Task: estimate the HISS result for the (1 0 0) surface plane of Co2Pt3Ni4 in C2/m (10.4 Å thick layer).
Answer: density of electronic states g(E) within roughly 0.2 eV on either side of the Fermi level 0.269 states/eV per atom and spin polarisation near the Fermi level -20.56 %

Task: estimate the DFT-r2SCAN result for the (10-10) surface of Sc2Au3In in P-3m1 (8.2 Å film).
Answer: density of electronic states g(E) within roughly 0.2 eV on either side of the Fermi level 0.542 states/eV per atom

Task: estimate the r2SCAN+rVV10 result for the (1 0 0) surface plane of NbRhNi in Amm2 (17.3 Å thick layer).
Answer: density of electronic states g(E) within roughly 0.2 eV on either side of the Fermi level 0.639 states/eV per atom

Task: estimate the DFT-HSE06 result for the (110) surface of FeCo2Ga in Fm-3m (8.0 Å film).
Answer: density of electronic states g(E) within roughly 0.2 eV on either side of the Fermi level 0.249 states/eV per atom and maximum spin magnetic moment on a single atom 3.319 μ_B

Task: estimate the DFT-HSE06 result for the (0001) surface plane of Pd2Ag7 in P-31m (6.9 Å thick layer) (remark: doubtful).
Answer: density of electronic states g(E) within roughly 0.2 eV on either side of the Fermi level 0.373 states/eV per atom

Q: What does DFT-HSE06 give for the (1 1 0) surface plane of Sr2Zn3 in Cmce (7.4 Å thick layer)?
A: The density of electronic states g(E) within roughly 0.2 eV on either side of the Fermi level is 0.445 states/eV per atom.

Q: What does DFT-HSE06 give for the (0 0 1) surface plane of CuPSe in Pnma (5.4 Å thick layer) (remark: doubtful)?
A: The density of electronic states g(E) within roughly 0.2 eV on either side of the Fermi level is 0.317 states/eV per atom.

Task: estimate the DFT-r2SCAN result for an isolated sheet of TaSn2Se6 in C2/m (1 layer thick).
Answer: density of electronic states g(E) within roughly 0.2 eV on either side of the Fermi level 0.176 states/eV per atom

Q: What does DFT-PBEsol give for the (11-20) surface plane of Zr10Ga6N in P-31m (8.1 Å thick layer)?
A: The density of electronic states g(E) within roughly 0.2 eV on either side of the Fermi level is 1.013 states/eV per atom.

Q: What does HSE12s give for a (110)-oriented slab of Pd2AuBi (ca. 9 Å thick, outermost gold exchanged for platinum) (remark: doubtful)?
A: The density of electronic states g(E) within roughly 0.2 eV on either side of the Fermi level is 0.350 states/eV per atom.

Q: What does vdW-DF2 give for the (1 0 1) surface plane of Sc5Pd4Au in P4/mmm (12.8 Å thick layer)?
A: The density of electronic states g(E) within roughly 0.2 eV on either side of the Fermi level is 0.797 states/eV per atom.

Task: estimate the DFT-HSE06 result for the (110) surface of CrCo2Ge in Fm-3m (6.0 Å film).
Answer: density of electronic states g(E) within roughly 0.2 eV on either side of the Fermi level 0.169 states/eV per atom, spin polarisation near the Fermi level 71.26 % and maximum spin magnetic moment on a single atom 3.418 μ_B